| formula | symmetry | system | theory | result | expt. |
|---|---|---|---|---|---|
| (0001) β-Si3N4 surface | - | 5.8 Å film | PET-OMAD-S (machine-learned potential) | E_surf 2.7 J/m² | Si3N4 (phase not stated): mean surface energy 1.8 J/m² (powder, clean, not oxidised) |
| KAg2AsO4 | I-42m | (100) surface, 5.9 Å film | r2SCAN+D4 | CBM depth below vacuum 4.2 eV | - |